Calculated properties

Ti in Fm-3m / r2SCAN / bulk modulus B: 112 GPa; vs observed: Ti (hcp, P63/mmc): bulk modulus 110 GPa
Ir2VAl in Fm-3m / vdW-DF-cx / theoretical energy band gap: 0.00 eV
TiMnO$_{4}$ in #14, +1% biaxial strain in the (001) plane / r2SCAN / maximum distance from Mn to its first-shell neighbors: 1.930 angstrom / lattice strain perpendicular to the (001) planes: -0.698 %
LuInAl$_{2}$O$_{6}$ in #123 / HSE06 / theoretical E$_{g}$^dir: 1.116 eV